First-principles data

DFT (r2SCAN) gives Ba3ZrO5 (P4/nmm) a net moment of 0.00 μB per atom.
r2SCAN+U gives Cr₂O₅V (C2/c, no. 15) a net moment of 0.03 μB per atom.
r2SCAN+rVV10 predicts that Be₇C₂N₂ (Fd-3m, no. 227) has a net moment of 0.00 μB per atom.
r2SCAN+rVV10 predicts that BiO₅RhZn₂ (Cmcm, no. 63) has a net moment of 0.00 μB per atom.
r2SCAN+rVV10 predicts that Hf₄S₅ (Pm, no. 6) has a net moment of 0.00 μB per atom.
DFT (r2SCAN) predicts that Be₄CuP₅Zn₃ (Imm2, no. 44) has a net moment of 0.00 μB per atom.
DFT (r2SCAN) predicts that BO₈PZr₂ (I-4, no. 82) has a net moment of 0.00 μB per atom.
r2SCAN+D4 gives Bi₂S₃Sb₂ (R-3m, no. 166) a net moment of 0.00 μB per atom.
DFT (r2SCAN) gives Al₄C₂Ge (Cmcm, no. 63) a net moment of 0.00 μB per atom.
r2SCAN+rVV10 predicts that B₂CO₆Sb (P1, no. 1) has a net moment of 0.00 μB per atom.
DFT (r2SCAN) predicts that YNiBi (Pnma) has a net moment of 0.00 μB per atom.
DFT (r2SCAN) predicts that Co₃VY (Pmmn, no. 59) has a net moment of 0.00 μB per atom.